Simulation summary

Task: estimate the r²SCAN result for CaPtTeO6 (space group P312) (T/K = 600).
Answer: 50% quantile of the κL-weighted phonon frequency distribution 86 cm⁻¹ and 90% quantile of the κL-weighted phonon frequency distribution 167 cm⁻¹

Task: estimate the r²SCAN+U result for FeIn(AsO4)2 (space group I-4m2) (T/K = 300).
Answer: 50% quantile of the κL-weighted phonon frequency distribution 81 cm⁻¹ and 90% quantile of the κL-weighted phonon frequency distribution 236 cm⁻¹

Task: estimate the r²SCAN+rVV10 result for Nd4N2Te3 (space group Pnma) (T/K = 300).
Answer: 50% quantile of the κL-weighted phonon frequency distribution 35 cm⁻¹ and 90% quantile of the κL-weighted phonon frequency distribution 382 cm⁻¹

Task: estimate the r²SCAN result for Ge3Si2O(PO4)6 (space group P-31c) (T/K = 600).
Answer: 50% quantile of the κL-weighted phonon frequency distribution 61 cm⁻¹ and 90% quantile of the κL-weighted phonon frequency distribution 288 cm⁻¹

Q: What does r²SCAN give for tricobalt tetrasulfide (Co3S4) (space group Fd-3m) (T/K = 600)?
A: The 50% quantile of the κL-weighted phonon frequency distribution is 79 cm⁻¹ and the 90% quantile of the κL-weighted phonon frequency distribution is 187 cm⁻¹.

Task: estimate the r²SCAN result for CuCdGaS3 (space group Cm) (T/K = 600).
Answer: 50% quantile of the κL-weighted phonon frequency distribution 34 cm⁻¹ and 90% quantile of the κL-weighted phonon frequency distribution 68 cm⁻¹

Task: estimate the r²SCAN+U result for Fe3O2(PO4)2 (space group P2_1/c) (T/K = 300).
Answer: 50% quantile of the κL-weighted phonon frequency distribution 61 cm⁻¹ and 90% quantile of the κL-weighted phonon frequency distribution 187 cm⁻¹

Q: What does r²SCAN give for La5B4N9 (space group Pbcm) (T/K = 600)?
A: The 50% quantile of the κL-weighted phonon frequency distribution is 51 cm⁻¹ and the 90% quantile of the κL-weighted phonon frequency distribution is 187 cm⁻¹.